First-principles data

* Y$_8$P$_3$NS$_3$ [R$\bar{3}$m, #166]: r2SCAN colour CIELAB (L*) 50, colour CIELAB (a*) 14, colour CIELAB (b*) -11, colour CIELAB (C*) 18
* LaMgRhIn3 [Pmma]: r2SCAN colour CIELAB (L*) 81, colour CIELAB (a*) 0.00, colour CIELAB (b*) 7, colour CIELAB (C*) 7